DFT results

Formula; Case; Method; Remark; Result
unsupported 8-cation-layer HfO₂ (110) slab cleaved from the monoclinic P21/c phase; each surface carrying 3 added NH₃ per 38 Å²; r²SCAN on r²SCAN+rVV10 geometries; not checked against measurements; "surface formation energy (mean of both faces, relative to the crystal and free NH3 at 0 K) 0.32 J/m2; excess energy over the bulk monoclinic (P21/c) polymorph and free NH₃ molecules at 0 K 93.7 meV per cation; [E(slab + n NH₃) − E(bare slab) − n E(NH₃)]/n -1.060 eV"
unsupported ultrathin film of rutile-phase TiO₂ (P42/mnm) consisting of 6 cation planes parallel to (100); 2×2 supercell, 2 × (O adsorbed as peroxide) per 54 Å² cell on each surface; r²SCAN on r²SCAN+rVV10 geometries; not checked against measurements; "surface formation energy (mean of both faces, relative to the crystal and free O2 at 0 K) 1.18 J/m2; adsorption energy per O atom as peroxide, relative to the bare film and O₂ (negative if favorable) 0.432 eV; magnitude of the vacuum-level offset between the two faces 0.02 eV"